| Compound | Space group | Case | Theory | Result |
|---|---|---|---|---|
| YZrP2 (yttrium zirconium phosphide) | R-3m | - | HSE | average DOS within approximately ±0.2 eV of the Fermi level 0.327 states/eV per atom; average Fermi velocity 7.346 10⁵ m/s |
| Zr2AuAl2 intermetallic | P4/mbm | (100) face, 13.1-Å-thick slab | HSE | average DOS within approximately ±0.2 eV of the Fermi level 0.325 states/eV per atom |
| Ba3Al2Sn2 intermetallic | Immm | (100) face, 4.6-Å-thick slab | r²SCAN | average DOS within approximately ±0.2 eV of the Fermi level 1.226 states/eV per atom |
| Mg7In2 | P-31m | (10-10) surface, 9.5 Å film | r²SCAN | average DOS within approximately ±0.2 eV of the Fermi level 0.507 states/eV per atom |
| V2Se | P4/nmm | sheet, 1 layer | HISS+SOC | average DOS within approximately ±0.2 eV of the Fermi level 0.446 states/eV per atom |
| Y2GaTe | Cmcm | (001) surface, 4.1 Å film | r²SCAN+SOC | average DOS within approximately ±0.2 eV of the Fermi level 0.610 states/eV per atom |
| Hf2S3 (hafnium sulfide) | C2/m | (010) face, 21.2-Å-thick slab | GGA-PBEsol | average DOS within approximately ±0.2 eV of the Fermi level 0.335 states/eV per atom |
| W2IrRh intermetallic | I4/mmm | (100) face, 5.8-Å-thick slab | r²SCAN | average DOS within approximately ±0.2 eV of the Fermi level 0.893 states/eV per atom |
| TiFeCoSn intermetallic | F-43m | (110) face, 8.5-Å-thick slab | LDA | average DOS within approximately ±0.2 eV of the Fermi level 1.202 states/eV per atom; spin polarization near EF -21.93 %; largest local spin magnetic moment μ_spin 1.893 Bohr magnetons |
| Hf5N4 (hafnium nitride) | I4/m | - | HSE | average DOS within approximately ±0.2 eV of the Fermi level 0.360 states/eV per atom |
| Hf2MoIn intermetallic | P4/mmm | (110) face, 7.2-Å-thick slab | MGGAC | average DOS within approximately ±0.2 eV of the Fermi level 0.945 states/eV per atom |
| MgIr2Sn2 intermetallic | - | (10-10)-oriented film, thickness t ≈ 12 Å (ordered-cell indices), Pt substitution at the outermost Ir sites | optB86b-vdW | average DOS within approximately ±0.2 eV of the Fermi level 0.417 states/eV per atom |
| Pt2Pd5 intermetallic | C2/m | (001) face, 6.1-Å-thick slab | GGA-PBEsol | average DOS within approximately ±0.2 eV of the Fermi level 1.803 states/eV per atom |
| V3Te2 (vanadium telluride) | I4/mmm | - | LDA | average DOS within approximately ±0.2 eV of the Fermi level 0.772 states/eV per atom |
| TaNi2Al3 intermetallic | P4/mmm | (110) face, 6.1-Å-thick slab | r²SCAN | average DOS within approximately ±0.2 eV of the Fermi level 0.624 states/eV per atom |
| La3P2 (lanthanum phosphide) | R-3m | - | SCAN+rVV10 | average DOS within approximately ±0.2 eV of the Fermi level 0.894 states/eV per atom |
| ZrCo4P2 (zirconium cobalt phosphide) | P42/mnm | (001) face, 3.5-Å-thick slab | GGA-PBEsol | average DOS within approximately ±0.2 eV of the Fermi level 1.144 states/eV per atom; spin polarization near EF -36.43 %; largest local spin magnetic moment μ_spin 0.953 Bohr magnetons |
| HfTa2Se6 (hafnium tantalum selenide) | C2/m | two-dimensional (2D) nanosheet, 1-layer | r²SCAN+D3(BJ) | average DOS within approximately ±0.2 eV of the Fermi level 0.503 states/eV per atom |
| IrSnTe4 | C2/m | - | MS-PBEl | average DOS within approximately ±0.2 eV of the Fermi level 0.386 states/eV per atom |
| HfTiN2 (hafnium titanium nitride) | R-3m | (11-20) face, 4.6-Å-thick slab | r²SCAN | average DOS within approximately ±0.2 eV of the Fermi level 0.604 states/eV per atom |
| ScAu3 | Pmmn | (100) surface, 9.6 Å film | HSE03 | average DOS within approximately ±0.2 eV of the Fermi level 0.392 states/eV per atom |
| ScAgGa intermetallic | - | (100)-oriented film, approximately 9 Å in thickness, {11-20}-oriented with respect to the parent hexagonal axes | r²SCAN | average DOS within approximately ±0.2 eV of the Fermi level 0.662 states/eV per atom |
| BaSr intermetallic | - | (10-10)-oriented film, ≈11 Å thick, Ba → Cs substitution at the outermost Ba sites | HSE | average DOS within approximately ±0.2 eV of the Fermi level 1.232 states/eV per atom |
| MgIrGe (magnesium iridium germanide) | P4/nmm | (100) face, 6.1-Å-thick slab | BLYP | average DOS within approximately ±0.2 eV of the Fermi level 0.511 states/eV per atom |